Calculated properties

Compound; Symmetry; System; Method; Result
TaMo; #141; -; DFT-PBEsol; "DOS near EF (about ±0.4 eV) 0.785 states/eV per atom; ΔE vs. Cmmm order 5.629 meV per atom"
MgCdNiO3; Cmc21; on the lattice of MgCdZnO3; WC; "DOS near EF (about ±0.4 eV) 0.329 states/eV per atom; spin polarization near the Fermi level -91.50 %; maximum site-projected spin moment 1.556 Bohr magnetons"
As4SeO; #7; under 4 GPa pressure; rev-vdW-DF2; DOS near EF (about ±0.4 eV) 0.317 states/eV per atom
V2WMoTe8; #156; (0001)-plane biaxial strain: -1%; revTPSS; "DOS near EF (about ±0.4 eV) 0.318 states/eV per atom; spin polarization near the Fermi level -19.32 %; maximum site-projected spin moment 0.907 Bohr magnetons"